Calculated properties

InAl5N6 (Cm), +1.2% biaxial strain in the (100) plane / r²SCAN (remark: doubtful) / harmonic average of the effective mass of holes over crystal directions 1.088 m_e
tetragonal ZrHfSi2O8 (#82), +2% axial strain along [001] at fixed cross-section / GGA-PBEsol / harmonic average of the effective mass of holes over crystal directions 1.521 m_e / strain energy per atom 3.723 meV/atom / uniaxial stress (tension positive) 6.320 GPa
rhombohedral Na3SbSeS3 (#160), biaxially strained by -2.25% in the (0001) plane, cell otherwise fixed / GGA-PBE / harmonic average of the effective mass of holes over crystal directions 0.913 m_e / strain energy per atom 3.806 meV/atom / mean biaxial stress (tension positive) -1.165 GPa
delafossite AgTaN2 (R-3m), -1% biaxial strain in the (0001) plane / r²SCAN / harmonic average of the effective mass of holes over crystal directions 0.350 m_e / strain energy per atom 3.831 meV/atom / mean biaxial stress (tension positive) -4.377 GPa
monoclinic SiO2 (#15), uniaxially strained by -3% along [001] / GGA-PBE (remark: doubtful) / harmonic average of the effective mass of holes over crystal directions 2.323 m_e
Pb2HfTiO6 (I4mm), at 2.5 GPa / r²SCAN / harmonic average of the effective mass of holes over crystal directions 0.523 m_e
rhombohedral MnO (#166) / SCAN / harmonic average of the effective mass of holes over crystal directions 0.810 m_e / highest spin magnetic moment among all atomic sites 4.434 μB [experimental value: ordered moment 4.7 μB (NaCl type, rhombohedrally distorted, for Mn)]
GeS, 2D slab, in-plane strain: -1.2%, biaxial / GLLB-SC / harmonic average of the effective mass of holes over crystal directions 0.712 m_e
trigonal GeSn3O8 (#149) / r²SCAN (remark: doubtful) / harmonic average of the effective mass of holes over crystal directions 4.710 m_e
InS, 2D slab, using the InSe cell parameters / GGA-PBE / harmonic average of the effective mass of holes over crystal directions 0.543 m_e
monoclinic ScLuCaTe2Se2 (#10) / optB88-vdW / harmonic average of the effective mass of holes over crystal directions 0.276 m_e
YLuSc8Ga2N12 (C2/m) / r²SCAN / harmonic average of the effective mass of holes over crystal directions 0.355 m_e